Computed values

Calculations on rock-salt ZrN [Fm-3m] with DFT-PBE (remark: without LO-TO splitting) yield a highest Γ-point phonon frequency of 480 1/cm.

Calculations on ordered Sc0.25In0.375Al0.375N [Cmm2] (+0.75% [100]/[001] shear strain) with DFT-HSE06 yield a theoretical minimum direct energy gap of 2.627 eV.